Q: What does SevenNet-0 (machine-learned potential) give for a Si_Ni× center (10-fold site) in CeNi9Si2 in I4_1/amd (24-atom cell, μi = μi(pure element))?
A: The formation energy is -0.78 eV.

Q: What does r2SCAN+SOC give for a V_La× center in La4Sn3 in I-43d (supercell size: 28 atoms, chemical potential limit: Sn-rich) (remark: doubtful: it includes the strain energy of another functional's geometry)?
A: The formation energy is 1.72 eV.

Q: What does PET-OMat-S (machine-learned potential) give for a V_Ni× center in NiCu2 in P-3m1 (supercell size: 27 atoms, chemical potential limit: Cu-rich)?
A: The formation energy is 1.54 eV.

Q: What does PBEsol give for a V_Mn× center (next to 4 Co and 8 Ni) in Mn2CoNi5 in P4/mmm (32-atom cell, μi = μi(pure element))?
A: The formation energy is 2.25 eV.

Q: What does r2SCAN+SOC give for a neutral Ti-on-In antisite in Ti6InBi in Pm-3 (32-atom cell, from the pure elements)?
A: The formation energy is 0.36 eV.

Q: What does PBEsol give for a V_Zn× center in Sr2ZnGeN in P-1 (30-atom cell, μi = μi(pure element))?
A: The formation energy is -0.17 eV.

Task: estimate the HSE06+D3(BJ) result for a neutral Se vacancy (site 1 of 5) in HfZr4Se10 in C2/m (30-atom cell, from the pure elements).
Answer: formation energy 4.14 eV

Task: estimate the PBEsol result for a V_Sr× center in Sr2InSn in Fm-3m (32-atom cell, μi = μi(pure element)) (remark: doubtful).
Answer: formation energy 1.58 eV

Q: What does SevenNet-l3i5 (machine-learned potential) give for a V_F× center in RbK2H2F in I4/mmm (30-atom cell, μi = μi(pure element))?
A: The formation energy is 5.20 eV.

Q: What does BEEF-vdW give for a P_As× center (site 4 of 4) in Al4B3P3As4 in R3m (56-atom cell, μi = μi(pure element)) (remark: doubtful: it includes the strain energy of another functional's geometry)?
A: The formation energy is -0.82 eV.

Task: estimate the MACE-MPA-0 (machine-learned potential) result for a V_Zn× center (next to 4 Ag, 3 Al and 5 Zn) in Ag2Zn3Al2 in C2/m (28-atom cell, μi = μi(pure element)).
Answer: formation energy 0.22 eV

Task: estimate the PBEsol result for a V_U× center in UPS in P4/nmm (24-atom cell, μi = μi(pure element)).
Answer: formation energy 2.84 eV

Task: estimate the r2SCAN+SOC result for a V_Pd× center in Y2RhPd in P4/mmm (32-atom cell, μi = μi(pure element)) (remark: doubtful: it includes the strain energy of another functional's geometry).
Answer: formation energy 1.87 eV

Task: estimate the SCAN+rVV10 result for a Li_i× center in CsCrVCl6 in P312 (27-atom cell, μi = μi(pure element)) (remark: doubtful: it includes the strain energy of another functional's geometry).
Answer: formation energy -1.82 eV

Q: What does HSE06 give for a V_Pt× center (site 3 of 4) in Ti2Pt9Ge in P4/mmm (24-atom cell, μi = μi(pure element)) (remark: doubtful: it includes the strain energy of another functional's geometry)?
A: The formation energy is 2.21 eV.

Task: estimate the r2SCAN result for a Zn_Au× center (14-fold site) in SrAu10Zn2 in P-1 (26-atom cell, μi = μi(pure element)).
Answer: formation energy -0.03 eV

Q: What does mBEEF give for a V_Cd× center (site 2 of 3) in Mg2Cd4S3Se3 in P2/m (24-atom cell, μi = μi(pure element)) (remark: doubtful: it includes the strain energy of another functional's geometry)?
A: The formation energy is 2.88 eV.

Task: estimate the PET-OMAD-S (machine-learned potential) result for a neutral C vacancy (site 2 of 3) in HfTa5C6 in P-3m1 (48-atom cell, from the pure elements).
Answer: formation energy 0.49 eV

Task: estimate the PBEsol+D3(BJ) result for a neutral Na vacancy (site 2 of 2) in Na2BiInSe4 in P2/m (32-atom cell, from the pure elements) (remark: doubtful: it includes the strain energy of another functional's geometry).
Answer: formation energy 3.19 eV

Q: What does LDA give for a neutral Se vacancy (next to 3 Cd and 1 Mg) in Mg2Cd2Se3Te in Cm (32-atom cell, from the pure elements) (remark: doubtful: it includes the strain energy of another functional's geometry)?
A: The formation energy is 3.12 eV.

Q: What does HSE06 give for a V_Ca× center (9-fold site) in Ca3Cu2Mn2Sb4 in P-3m1 (33-atom cell, μi = μi(pure element)) (remark: doubtful: it includes the strain energy of another functional's geometry)?
A: The formation energy is 3.44 eV.

Task: estimate the PBEsol result for a Vac_Rb× center in Rb2VF4 in I4/mmm (28-atom cell, μi = μi(pure element)).
Answer: formation energy 1.03 eV

Q: What does MS-PBEl give for a V_Pb× center in Pb2GeBr6 in P-31m (27-atom cell, μi = μi(pure element)) (remark: doubtful: it includes the strain energy of another functional's geometry)?
A: The formation energy is 2.75 eV.

Task: estimate the optB88-vdW result for a V_In× center (site 1 of 4) in In2AlAsSb2 in Pm (24-atom cell, μi = μi(pure element)) (remark: doubtful: it includes the strain energy of another functional's geometry).
Answer: formation energy 1.12 eV